DFT results

ScHf2C2 (space group #164) was studied in r2SCAN+D4, where its V/N equals 15.1 Å^3/atom.
Pb3GeTe3S (space group #160) was studied in r2SCAN+rVV10, where its V/N equals 32.1 Å^3/atom.
BiSnTe (space group #164) was studied in r2SCAN+rVV10, where its bulk modulus K equals 31 GPa.
Within r²SCAN, Hf2CSe (space group #194) is found to have a bulk modulus K of 169 GPa.
Sc4MgB4ON2 (space group #164) (spin-orbit: if heavy) was studied in phonons alone in r2SCAN, at 300 K, where its phonon contribution to the electrical resistivity at 300 K at the r2SCAN level, with any spin-orbit coupling (SOC) correction included equals 25.45 micro-ohm cm and its r2SCAN electron mean free path at 300 K, including any spin-orbit correction equals 9.6 nm.
Within r2SCANh, La3Ga5O12 (space group #230) is found to have a total (electronic + ionic) dielectric constant of 13.1.
half-Heusler ThNiSn (temperature: 300) was studied in Boltzmann equation in r2SCAN, where its r2SCAN direction-averaged lattice thermal conductivity κL at 300 K equals 6.58 W/m·K, its lowest principal lattice thermal conductivity at 300 K from the phonon Boltzmann equation with r2SCAN force constants equals 6.58 W/m·K, its lattice thermal conductivity anisotropy ratio κ_max/κ_min at 300 K (BTE, r2SCAN) equals 1.00, its ⟨Γ/ω⟩ (phonon BTE, r2SCAN, 300 K) equals 1.20 % and its coherence fraction κC/(κP + κC) at 300 K from r2SCAN BTE calculations equals 2.00 %.
Within HSE06, Li2CdSi (space group #216) is found to have a calculated smallest direct gap of 1.31 eV.
Within perturbation theory (r2SCAN), Ba2AuP (space group Cmcm) is found to have an ε∞ used in AMSET of 14.4.
MgCd2ZnSb4 (space group Pc) (temperature: 300) was studied in r²SCAN, where its c-axis κ_lat at 300 K from first-principles Boltzmann transport (r²SCAN) equals 1.36 W/m·K.
TaF3 (space group #71) was studied in rev-vdW-DF2, where its magnetization M equals 0.00 Bohr magnetons per atom.
Within phonons alone in PBEsol, at 300 K, Sc3ZrN4 (space group Pm-3m) is found to have an electron mean free path at 300 K of 16.7 nm.
AgAlSi2P4 (space group #31) was studied in HSE06+D3, where its calculated electronic band gap equals 1.39 eV.
Within r2SCAN+rVV10, In2ZrS5 (space group #164) is found to have a modulus of elasticity in shear of 23 GPa and a tensile modulus of 58 GPa.
Within Boltzmann equation in r2SCAN, Hf3Zr3N8 (space group Pmmn) (temperature: 300) is found to have a BTE-calculated mean phonon thermal conductivity κph at 300 K using the r²SCAN functional of 8.65 W/m·K, a lattice thermal conductivity along the least conductive direction at 300 K (r2SCAN) of 5.42 W/m·K, a maximum-to-minimum directional phonon thermal conductivity ratio at 300 K from the r²SCAN functional of 2.7, a r2SCAN average phonon linewidth-to-frequency ratio at 300 K of 2.0 % and a coherence fraction κC/(κP + κC) at 300 K from r2SCAN BTE calculations of 7.48 %.
AlGeO3 (space group #14) was studied in HSE06, where its calculated electronic band gap equals 6.18 eV.
Pr6OsTe2 (space group #189) was studied in r²SCAN, where its r2SCAN superconducting gap anisotropy on the Fermi surface equals 48 %, its intrinsic coherence length ξ0 equals 83 nm, its London magnetic penetration depth of the defect-free crystal from r2SCAN equals 155 nm, its λ⟨ω²⟩ (r2SCAN) equals 47 meV² and its α²F-weighted log-average phonon energy from r2SCAN equals 5.5 meV.
The (100) surface of TiVC2 (space group I41/amd) was studied in PBEsol, where its E_surf equals 1.63 J/m^2.
InGa2P3 (space group #44) (temperature: 300) was studied in Boltzmann equation in the hybrid HSE06, where its HSE06-BTE ⟨κl⟩ at 300 K equals 53.53 W/m·K, its min. principal κL (300 K, BTE, HSE06) equals 49.55 W/m·K, its max/min LTC anisotropy at 300 K (DFT-HSE06 + BTE) equals 1.19, its mode-averaged relative phonon linewidth ⟨Γ/ω⟩ (HSE06 + BTE, 300 K) equals 0.32 % and its wave-like tunneling fraction of κL at 300 K from the Boltzmann transport equation with HSE06 equals 0.13 %.
Cu3VSeS3 (space group R3m) was studied in r2SCAN+rVV10, where its modulus of elasticity in shear equals 28 GPa and its tensile modulus equals 70 GPa.
CsTiO(NO3)3 (space group #4) was studied in r2SCAN+rVV10, where its bulk modulus K equals 15 GPa.
The (010) surface of TlBi (space group #11) was studied in r²SCAN, where its work function equals 3.75 eV.
Within PBEsol, PrCu2Al3 (space group #191) (remark: 4f moments left out) is found to have a magnetization M of 0.00 Bohr magnetons per atom.
YScSbSe (space group #160) was studied in r²SCAN, where its calculated electronic band gap equals 0.00 eV.
Within r²SCAN, the (100) surface of Ti3NbC4 (space group #139) is found to have a work function of 4.01 eV.
ZrSe2 (space group R-3m) was studied in rev-vdW-DF2, where its V/N equals 26.0 Å^3/atom.
Within phonons alone in r2SCAN, at 300 K, Zr3B4Se (space group P-6m2) (spin-orbit: if heavy) is found to have a phonon contribution to the electrical resistivity at 300 K at the r2SCAN level, with any spin-orbit coupling (SOC) correction included of 11.94 micro-ohm cm and a r2SCAN electron mean free path at 300 K, including any spin-orbit correction of 28.1 nm.
Within r²SCAN, Rb3Y2ScSe3S3 (space group #8) is found to have a V/N of 28.0 Å^3/atom.
Within r2SCAN with independent particles and HSEsol's gap, ZnAl3As3S (space group #31) (gap: own, wavelength: 589, thickness: 500) is found to have a spread in the absorption edge across light polarizations of 0.16 eV, an α(589 nm) of 0.00 per μm, a theoretical maximum solar cell efficiency for a film 500 nm thick of 8.3 % and an independent-particle electronic dielectric constant of 7.63.
Within r²SCAN, the (001) surface of ZnMn4N5 (space group #87) is found to have an E_surf of 0.96 J/m^2.
ordered CdTe0.75Se0.25 (space group #215) was studied in r2SCAN+rVV10, harmonic, where its minimum r2SCAN phonon frequency at cell-doubling zone-boundary points (negative if imaginary) equals 27 cm^-1, its highest zone-centre mode frequency from r²SCAN, neglecting LO–TO splitting equals 168 cm^-1, its lowest Γ-point optical phonon frequency (r2SCAN, negative if imaginary) equals 34 cm^-1, its mean vibrational frequency from the r²SCAN functional equals 106 cm^-1, its zero-point energy (r2SCAN) equals 19.7 meV per atom and its band-edge frequency ratio f_upper/f_lower of the first phononic bandgap calculated with r2SCAN (1 if no gap exists) equals 1.
Within r²SCAN, ZnBe31O32 (space group #215) is found to have a bulk modulus K of 222 GPa.